Simulation summary

When Te on the O site in m-ZrO2 (minimum-energy configuration at every charge state) is calculated with HSE (remark: not checked against measurements), the shift of the defect formation energy on -1.5% hydrostatic volume change, q = +2, Fermi level pinned at the valence band maximum is 347 meV, the shift of the defect formation energy on +1.5% hydrostatic volume change, q = +2, Fermi level pinned at the valence band maximum is -363 meV, the strain-induced shift in formation energy under -2% in-plane biaxial strain on (001), q = +2, EF = E_VBM is 521 meV, the strain-induced shift in formation energy under +2% in-plane biaxial strain on (001), q = +2, EF = E_VBM is -616 meV, the change in defect formation energy at -1% strain under uniaxial stress along [100], charge state +2, Fermi level at the VBM is 126 meV and the change in defect formation energy at +1% strain under uniaxial stress along [100], charge state +2, Fermi level at the VBM is -134 meV.
When reacted butanal (turned into C4H9O (with H from the slab, on Si)) on Si0.5Ge0.5(100)(2×1) surface with one hydrogen atom bonded to each end of every dimer (adsorbed at a surface density of 0.82 × 10¹⁴ per cm²) is calculated with r2SCAN on r2SCAN+rVV10 geometries (remark: one random arrangement of the alloy; other products may be lower), the change in vacuum level on adsorption (after minus before) is -0.12 eV.
We ran HISS on interstitial C near the interface of SiO2 on the polar faces of 4H-SiC (1.0 Å into the amorphous SiO2 from interface 1, the Si face, (0001), of 4H-SiC against SiO2, bonded to 1 H + 1 O + 1 Si at charge +2, bonded to 1 O + 3 Si at charge -2) (remark: one site in one model; a metastable level in HSE06; the defect moves or rebonds away from this site; the same calculation in HSE06 missed its lab check) and found that its ε(+2/+1) − E_VBM, 4H-SiC is 0.86 eV and its ε(+1/0) − E_VBM, 4H-SiC is 0.19 eV.
When wurtzite-type Ga0.75Sc0.25N with indium substituted on 8.33% of the cation sites (no applied stress, one SQS realization with cell contents Ga32Sc12In4N48) is calculated with r2SCAN+rVV10, the average Born effective charge of N perpendicular to the c axis is -2.79 e and the mean Z*zz of N (z ∥ c) is -2.93 e.
We ran LDA on polar orthorhombic Hf0.5Zr0.5O2 (space group 29) with cation-site Y at 6.25% and compensating O vacancies on 1.56% of the O sublattice ((001) film with εxx = εyy = +1% in the film plane, one quasirandom Hf15Zr15Y2O63 supercell, monodomain, index 1 for the long axis, index 3 for the polarization direction relative to fluorite) (remark: not checked against measurements) and found that its d33,f (clamped film, out-of-plane) is -4.87 pm/V.
We ran ωB97M-V//r2SCAN+rVV10 on the ligand transfer F* + Hhfac → hfac* + HF, which hands hfac to a top Si atom (originally bonded to 3 O and 1 F) on amorphous SiO2 surface with an F coverage of 4.1 nm⁻² (1.45 nm² surface cell) (remark: r2SCAN+rVV10 missed its lab check on barriers; a lower path may exist; one patch of a glass that a learned potential made) and found that its intrinsic barrier from the adsorbed state is 1.63 eV, its relative energy of the transition state, with the separated reactants as zero is 0.95 eV, its reverse activation barrier relative to the adsorbed products is 0.59 eV and its overall barrier height with desorption, max(Ej − Ei) for state j after state i is 1.63 eV.
We ran RPBE//r2SCAN+rVV10 on the etch reaction Mo(s) + 4 CO(g) → Mo(CO)4(g) of crystalline Mo (Im-3m) (remark: only r2SCAN+rVV10 has a lab check's verdict) and found that its overall ΔE per removed atom is -1.56 eV.
When the aqueous equilibrium [TiF2(H2O)4]⁺ + F⁻ ⇌ [TiF3(H2O)3] + H2O is calculated with ωB97M-V/SMD//B3LYP-D4 with no outer waters (remark: this method missed its lab check; the method's mean absolute error on like measurements is 8.1 log units), the log10 of the complex formation constant at 25 °C is 16.6 and the ΔG° of reaction at 25 °C is -94.9 kJ mol⁻¹.
We ran r2SCAN+rVV10 on F-adsorbed Si(100) (θ = 1.7 F/nm², clean starting surface: p(2×2), buckled dimers) (1.18 nm² surface cell) (remark: from a provisional projection) and found that its avg. ICOHP (Si–Si back bonds, intact), before modification, surface Si binding 1 added F is -5.59 eV and its mean ICOHP of remaining silicon–silicon back bonds after the modification at surface Si attached to 1 added F is -5.47 eV.
When e + MoF4Cl → Cl + MoF4+ + 2e (dissociative ionization, gas phase) is calculated with CCSD(T)//ωB97X-D3(BJ) (remark: not checked against measurements; some of this molecule's thresholds have a large triples correction), the thermodynamic threshold (T = 0 K) is 12.17 eV.
When gaseous Co(CO)2(NO)(OH2) (name: aquadicarbonyl(nitrosyl)cobalt) is calculated with PBE0-D3(BJ)//ωB97X-D3(BJ) (remark: not checked against measurements), the IP_vert is 7.54 eV, the adiabatic ionization energy is 6.95 eV, the adiabatic electron affinity (optimised anion fragmented but still loosely held together) is 1.60 eV and the vertical detachment energy of the anion (weakly bound fragments) is 2.50 eV.
When the reaction Co* + 2 Cl* + 2 HBr(g) → Co vacancy + CoBr2(g) + 2 HCl(g) at a top Co atom (originally bonded to 5 Cl) on CoCl2 (10-14) surface (1.49 nm² surface cell) is calculated with RPBE//r2SCAN+rVV10 (remark: r2SCAN+rVV10 missed its lab check on which materials etch), the overall ΔE per removed atom is 0.59 eV.
We ran CCSD(T)//ωB97X-D3(BJ) on Cl atom elimination from ZrF3Cl upon gas-phase electron capture to leave the ZrF3⁻ anion (remark: not checked against measurements) and found that its thermodynamic threshold (T = 0 K) is 3.96 eV.
When W vacancy (V_W) in an unsupported 2H-WSe2 monolayer is calculated with dielectric-dependent range-separated hybrid r2SCAN, the stable charge state, max. is 1 e and the minimum stable charge state is -2 e.
When the gas-phase dissociation InH3(OMe2) → InH2(OMe2) + H is calculated with r2SCAN-D4//ωB97X-D3(BJ) (remark: not checked against measurements), the dissociation energy at 0 K is 3.03 eV.
We ran r²SCAN on an O atom (bonded to 4 In; 2.92 Å from the defect) at an O vacancy (charge +2; the missing O was bonded to 1 In, 1 Ga and 2 Zn; nearest metals Zn at 1.9 Å, In at 2.4 Å, Zn at 2.8 Å, Ga at 2.8 Å and Ga at 3.6 Å) in amorphous In-Ga-Zn oxide (In:Ga:Zn = 2:1:1) (remark: such values missed their lab check; a learned potential made the glass; includes a lasting rearrangement of the glass) and found that its ¹⁷O NMR quadrupolar coupling parameter C_Q is -3.08 MHz and its η (EFG) is 0.23.